We ran G0W0@r²SCAN (with r²SCAN's spin-orbit coupling added) on LaSnSbO6 [P312, #149] and found that its theoretical minimum direct band gap (G0W0+SOC) is 5.80 eV and its theoretical G₀W₀+SOC gap difference Eg(direct) − Eg(fundamental) is 0.14 eV.